First-principles data

| Compound | Space group | System | Theory | Remark | Electron affinity [eV] |
|---|---|---|---|---|---|
| GdNbO₄ (101) surface | I4₁/a | 4.7 Å film | r2SCAN+SOC | - | 1.7 |
| ordered Mg₀.₂Cd₀.₂Zn₀.₆Te (100) surface | Imm2 | 8.8 Å film | TM | - | 3.4 |
| InRhO₃ perovskite (100) surface | - | 5.4 Å film | r²SCAN | - | 5.1 |
| NiTi₂O₅ (001) surface | Cmcm | 4.9 Å film | r²SCAN | - | 3.0 |
| Sr2TeBr2 | P-3m1 | (11-20) surface, 7.1 Å film | PBEsol | - | 2.3 |
| Cd4ZnS5 | - | (010) film, about 10 Å thick ({110} on the underlying cubic axes) | HSEsol | - | 4.0 |
| SrSn₂Se₃ | - | (010)-cut slab, about 11 Å thick (on the ordered crystal's own axes), with S for the outermost Se | r²SCAN | doubtful: this method may have relaxed the cell to another structure than the given one | 3.4 |
| Pb₃CdSSe₃ (010) surface | Cm | 8.4 Å film | r²SCAN | - | 3.2 |
| ordered Ge₀.₂₅Si₀.₇₅ (110) surface | I-42d | 3.9 Å film, hydrogen-capped | HSEsol+SOC | - | 2.7 |
| Sr2P | R-3m | (11-20) surface, 8.9 Å film | HSE06 | - | 2.4 |
| SnGe5 | Cmc21 | (100) surface, 12.3 Å film, hydrogen-capped | HSE06 | - | 3.2 |
| Bi₂S₂Se | - | nanosheet | r2SCAN+D4 | - | 5.2 |